- Al2GaScN4 (space group P-42m, #111), -4.5% uniaxial strain along [001], other dimensions held: TASK calculated min. direct gap 4.791 eV
- rhombohedral nickel subsulphide: MACE-MPA-0 (machine-learned potential) formation enthalpy -0.36 eV atom⁻¹; vs experiment: formation enthalpy = -47.5 kcal/mol (298 K, H2-H2S equilibrium)
- CdPb4S4Se (space group R3m, #160): DFT (LDA) (remark: doubtful: the gap is so narrow that the bands may be inverted) harmonic mean of the directional hole effective masses 0.155 m0
- NiMoNb2 (space group P4/mmm, #123): M06-SX calculated E_g 0.00 eV
- SnSi3 (space group R-3m, #166), on the lattice of GeSi3: hybrid DFT (HSE06) (remark: doubtful) calculated min. direct gap 1.117 eV
- ZnNaCsO2 (space group C2/c, #15): DFT-PBEsol harmonic mean of the directional hole effective masses 1.582 m0, Voigt–Reuss–Hill shear modulus 20.09 GPa, Young's modulus (Voigt–Reuss–Hill average) 53.85 GPa, Poisson's ratio (Hill) 0.340, longitudinal sound velocity v_l (polycrystalline) 4.014 km s⁻¹
- Cu2SiS2Te (space group Imm2, #44): PET-OMat-S+D3(BJ) (machine-learned potential) bulk modulus K 78 GPa
- Zn5MgTe6 (space group Pmm2, #25): PBEsol+D3 harmonic mean of the directional hole effective masses 0.209 m0